With r2SCAN, we obtain for N_i at the core of the vacancy-type Frank partial dislocation in Si (Fd3̄m) (Burgers vector 1/3⟨111⟩, line along ⟨110⟩, fault plane (111), core structure: 5/7 ring, with every atom fourfold, one defect per 15.4 Å of line) (remark: this method missed its lab check) a defect–dislocation binding energy at EF = EV + 0.15 eV, positive for attraction of 2.41 eV and a defect–dislocation binding energy at EF = EV + 0.54 eV, positive for attraction of 2.48 eV.

With HSE06 on r2SCAN geometries, we obtain for O substituting for C at the Si core of a 90° Shockley partial in SiC (F4̄3m) (Burgers vector 1/6⟨112⟩, line along ⟨110⟩, glide plane (111), core structure: glide set, with the double-period reconstruction, one defect per 12.3 Å of line) (remark: the same calculation in r2SCAN missed its lab check in Si) a defect–dislocation binding energy at EF = EV + 0.64 eV, positive for attraction of 0.76 eV and a defect–dislocation binding energy at EF = EV + 2.23 eV, positive for attraction of 1.66 eV.

Calculations on interstitial He at the 60° dislocation with Burgers vector b = 1/2⟨110⟩ in Au (Fm3̄m) (Burgers vector 1/2⟨110⟩, line along ⟨110⟩, glide plane (111), one defect per 8.7 Å of line) with RPBE on PBEsol geometries (remark: the same calculation in r2SCAN missed its lab check in other metals) yield a binding energy to the dislocation (positive = attractive) of 1.05 eV.

With dielectric-dependent r2SCAN hybrid on r2SCAN geometries, we obtain for N_As at the As core of the 90° Shockley partial dislocation in GaAs (F4̄3m) (Burgers vector 1/6⟨112⟩, line along ⟨110⟩, glide plane (111), core structure: glide set, with the double-period reconstruction, one defect per 16.0 Å of line) (remark: the same calculation in r2SCAN missed its lab check in Si) a dislocation binding energy of the defect with charge 0, positive if attractive of 0.93 eV.

With r2SCAN, we obtain for Hg_Zn at a c-type screw threading dislocation in ZnO (P6₃mc) (Burgers vector [0001], line along [0001], lowest core structure found, one defect per 10.4 Å of line) (remark: this method missed its lab check in Si) a defect–dislocation binding energy at EF = EV + 0.1 eV, positive for attraction of 1.27 eV and a defect–dislocation binding energy at EF = EV + 1.17 eV, positive for attraction of 1.27 eV.

With PBEsol, we obtain for substitutional S (W site) at the mixed-character 1/2⟨111⟩ dislocation with 71° between line and Burgers vector in W (Im3̄m) (Burgers vector 1/2⟨111⟩, line along ⟨111⟩, glide plane (110), one defect per 8.2 Å of line) (remark: the same calculation in r2SCAN missed its lab check) a binding energy to the dislocation (positive = attractive) of 2.15 eV.

With HSE06 on r2SCAN geometries, we obtain for the Al vacancy at the Al core of the 30° Shockley partial in AlAs (F-43m) (Burgers vector 1/6⟨112⟩, line along ⟨110⟩, glide plane (111), core structure: glide set, with its core atoms paired along the line, one defect per 16.1 Å of line) (remark: the same calculation in r2SCAN missed its lab check in Si; the core shifts or is rebuilt, so it depends on the defects' spacing; includes the potential of a charged line, which depends on the cell) a defect–dislocation binding energy at EF = EV + 0.86 eV, positive for attraction of 3.32 eV and a defect–dislocation binding energy at EF = EV + 1.83 eV, positive for attraction of 1.15 eV.

With r2SCAN, we obtain for Ni on In's site at the P core of the 90° Shockley partial in InP (F-43m) (Burgers vector 1/6⟨112⟩, line along ⟨110⟩, glide plane (111), core structure: glide set, with the double-period reconstruction, one defect per 16.7 Å of line) (remark: this method missed its lab check in Si; includes the potential of a charged line, which depends on the cell) a defect–dislocation binding energy at EF = EV + 0.49 eV, positive for attraction of 0.73 eV and a defect–dislocation binding energy at EF = EV + 1.03 eV, positive for attraction of 0.94 eV.

With HSE06 on r2SCAN geometries, we obtain for Ti_Al at the perfect basal screw dislocation in AlN (P6₃mc) (Burgers vector 1/3⟨11-20⟩, line along ⟨11-20⟩, core structure: shuffle set, in the middle of a six-membered ring, one defect per 12.4 Å of line) (remark: the same calculation in r2SCAN missed its lab check in Si) a dislocation binding energy of the defect with charge +1, positive if attractive of 0.65 eV, a dislocation binding energy of the defect with charge 0, positive if attractive of 1.32 eV and a dislocation binding energy of the defect with charge -1, positive if attractive of 1.88 eV.

Calculations on carbon on the germanium site at the undissociated screw dislocation in Ge (Fd3̄m) (Burgers vector 1/2⟨110⟩, line along ⟨110⟩, core structure: glide set, reconstructed with a double period, one defect per 16.1 Å of line) with r2SCAN (remark: this method missed its lab check in Si) yield a defect–dislocation binding energy at EF = EV + 0.05 eV, positive for attraction of 0.28 eV and a defect–dislocation binding energy at EF = EV + 0.15 eV, positive for attraction of 0.28 eV.

Calculations on substitutional Ni on the Ga site at the Ga core of the undissociated 60° dislocation in GaP (F4̄3m) (Burgers vector 1/2⟨110⟩, line along ⟨110⟩, glide plane (111), core structure: glide set, with a 5/7 ring and a single period, one defect per 15.4 Å of line) with HSE06 on r2SCAN geometries (remark: the same calculation in r2SCAN missed its lab check in Si) yield a defect–dislocation binding energy at EF = EV + 0.28 eV, positive for attraction of 1.29 eV and a defect–dislocation binding energy at EF = EV + 1.51 eV, positive for attraction of 0.81 eV.

Calculations on interstitial Cu at the perfect basal screw dislocation in GaN (P63mc) (Burgers vector 1/3⟨11-20⟩, line along ⟨11-20⟩, core structure: shuffle set, in the middle of a six-membered ring, one defect per 12.7 Å of line) with r2SCAN (remark: this method missed its lab check in Si; the core shifts or is rebuilt, so it depends on the defects' spacing) yield a dislocation binding energy of the defect with charge +1, positive if attractive of 1.93 eV.

Calculations on substitutional Rh (Ta site) at the mixed-character 1/2⟨111⟩ dislocation with 71° between line and Burgers vector in Ta (Im3̄m) (Burgers vector 1/2⟨111⟩, line along ⟨111⟩, glide plane (110), one defect per 8.5 Å of line) with r2SCAN on PBEsol geometries (remark: this method missed its lab check) yield a binding energy to the dislocation (positive = attractive) of 0.43 eV.